Computed values

InNa2SbSe4 (No. 10) by HSE06 → computed band gap 0.90 eV
NiFe4 (No. 87) by r²SCAN (remark: metallic, and in good metals electrons carry most of the heat) → B/G ratio 2.48, speed of longitudinal sound waves 5.95 km s⁻¹, shear-wave speed cs 3.04 km s⁻¹, mean sound speed 3.41 km s⁻¹, Debye characteristic temperature 448 K, minimum lattice thermal conductivity 1.3 W/m·K
YNbB3 (P21/m) by r²SCAN → interband part of Im ε(ω) at a photon energy of 0.5 eV 37, interband part of Im ε(ω) at a photon energy of 0.75 eV 34, interband part of Im ε(ω) at a photon energy of 1 eV 31, interband part of Im ε(ω) at a photon energy of 1.25 eV 26, interband part of Im ε(ω) at a photon energy of 1.5 eV 24, interband part of Im ε(ω) at a photon energy of 2 eV 20
Zn3Zr5 (No. 123) by r²SCAN → first-neighbor distance r(Zr–Zn) 2.88 angstrom